First-principles data

crystal, space group, case, theory, remark, result
rhombohedral WCsBr6, R-3m, +4.5% biaxial strain parallel to (0001), HSE06, "doubtful: the average over energy may be far from the value at the Fermi level itself, and can even change the other way", electronic density of states near the Fermi level (within about 0.2 eV) 0.662 states/eV per atom
Nb2Se5, C2/c, -, MACE-MPA-0 (machine-learned potential), -, softest optical mode frequency at q = 0 (negative if unstable) 37.73 cm⁻¹
orthorhombic Al2InB2N5, Imm2, uniaxial strain ∥ [001]: -3%, MACE-MPA-0+D3(BJ) (machine-learned potential), -, softest optical mode frequency at q = 0 (negative if unstable) 123.5 cm⁻¹
trigonal LaBaNaI6, P3, -, PBEsol, -, total (electronic + ionic) dielectric constant 10.8
chalcopyrite GaAlAs2, I-42d, -, LDA, -, calculated E_g^dir 1.234 eV
cubic Co4IrTa, F-43m, -, r2SCAN, -, magnetic moment 1.25 μB/atom
orthorhombic Ge3Si2C3, Fmm2, -, MS2, -, calculated E_g^dir 0.592 eV
Mg2CdHg4Te7, R3m, -, PET-OMat-S+D3(BJ) (machine-learned potential), -, modulus of rigidity (Hill average) 12.10 GPa; Young's modulus E in the Hill approximation 32.88 GPa; stiffness matrix element C11 60.29 GPa; stiffness matrix element C12 31.36 GPa; stiffness matrix element C13 26.31 GPa; stiffness matrix element C33 60.43 GPa
monoclinic MnC2N2SeS, Cm, -, r2SCAN+rVV10, not the ground state, enthalpy of formation -0.06 eV per atom
cubic SnNiLuLi, F-43m, -, r2SCAN, -, m_e* 0.66 m₀
trigonal PdB, P-3m1, -, PBEsol, -, electronic density of states near the Fermi level (within about 0.2 eV) 0.105 states/eV per atom; modulus of rigidity (Hill average) 73.93 GPa; Young's modulus E in the Hill approximation 197.5 GPa; stiffness matrix element C11 282.9 GPa; stiffness matrix element C12 147.3 GPa; stiffness matrix element C13 142.7 GPa
trigonal Bi2SrO6, P-31m, +1.5% biaxial strain parallel to (10-10), HSE06, -, calculated E_g^dir 3.006 eV; total energy per atom referenced to zero strain 2.794 meV/atom; average in-plane stress (σ_xx + σ_yy)/2 (tensile > 0) 1.849 GPa
orthorhombic Mo4NbSi, Amm2, uniaxial strain ∥ [001]: -1%, PET-OMat-S (machine-learned potential), -, total energy per atom referenced to zero strain 0.642 meV/atom; axial stress under uniaxial loading (tensile positive) -1.381 GPa
cubic CdCo3N, Pm-3m, -, vdW-DF-cx, -, calculated bandgap energy 0.00 eV
monoclinic NiFeCo2Zr2, C2/m, -, optB86b-vdW, -, magnetic moment 0.44 μB/atom
monoclinic In2TlRbCl4, P2/m, +1.2% biaxial strain parallel to (010), LDA, -, total energy per atom referenced to zero strain 0.886 meV/atom; average in-plane stress (σ_xx + σ_yy)/2 (tensile > 0) 0.390 GPa
TaTi2W2Mo, Amm2, -, LDA, doubtful: it includes the strain energy of another functional's geometry, enthalpy of formation -0.04 eV per atom
tetragonal ordered Sc0.5Al0.5N, P4/mmm, at 3 GPa, LDA, -, calculated bandgap energy 0.48 eV
trigonal TaNbCN, P31m, -, PBEsol, -, volume per atom 11.6 Å³ per atom
tetragonal GaRh2CaSi, I4mm, at 15 GPa, HISS+SOC, -, volume per atom 15.6 Å³ per atom
ScPd2Al3, P6/mmm, -, PBEsol, -, enthalpy of formation -0.78 eV per atom
orthorhombic Ir2Sc3YMg4, Amm2, -0.75% biaxial strain parallel to (010), PET-OMAD-S (machine-learned potential), -, volume per atom 20.9 Å³ per atom
monoclinic ordered Sr0.25Ca0.75O2, P2, -, PBEsol, -, enthalpy of formation -2.03 eV per atom
rhombohedral GeHfO3, R3m, -, PBEsol, -, bulk modulus B_0 127 GPa